| Compound | Symmetry | Case | Method | Remark | Result |
|---|---|---|---|---|---|
| Rh$_3$In | #221 | on the lattice of Pt3In | PET-OMat-S (machine-learned potential) | without LO-TO splitting | ω$_{max}$(Γ) 172 1/cm |
| TiTaNb2Mo4 | R-3m | - | PET-MAD-S 1.6 (machine-learned potential) | - | Hill shear modulus 53.23 GPa; Hill Young's modulus E$_H$ 143.1 GPa; C11 223.7 GPa; C12 116.7 GPa; C13 120.0 GPa; C33 217.8 GPa |
| Lu$_2$Cl$_3$I$_3$ | #174 | - | DD-RSH-CAM | - | calculated minimum direct band gap 4.019 eV |
| Cu2Ag | P4/nmm | - | DFT-PBEsol | - | atomic volume 14 Å³/atom |
| CsCa$_4$P$_2$As | #123 | - | DFT-r2SCAN | - | m$_e$* 0.54 m₀ |
| ScZn2SbO6 | R3 | +2.4% uniaxial strain along [0001] | DFT-PBEsol | - | calculated minimum direct band gap 2.499 eV |
| HfTa$_2$AlC$_4$ | #47 | - | LAK | - | atomic volume 11 Å³/atom |
| ordered Ba0.5Sr0.5SeO3 | R-3 | - | SevenNet-0+D3(BJ) (machine-learned potential) | - | min. optical phonon freq. at Γ (imag. as negative) 70.35 1/cm |
| MgZnHf$_4$In$_6$ | #12 | - | DFT (LDA) | doubtful: it includes the strain energy of another functional's geometry | ΔH$_f$ -0.2 eV per atom |
| Hf3TaPd2Si4 | Cm | - | DFT-r2SCAN | - | near-Fermi-level density of states (DOS, window half-width ≈ 0.4 eV) 0.441 states/eV per atom; highest zone-center phonon frequency of the computed cell 486.2 1/cm; mixing enthalpy with respect to Immm Hf$_2$PdSi$_2$ and Immm Ta$_2$PdSi$_2$ -3.344 meV atom⁻¹ |
| Cd$_2$GeSe$_4$ | #82 | - | DFT-r2SCAN | - | harmonic average of the effective mass of holes over crystal directions 0.349 m₀ |
| B$_3$As$_2$Sb | #156 | -2.25% biaxial strain in the (10-10) plane | evGW0@r2SCAN | - | calculated band gap E$_g$ 1.1 eV |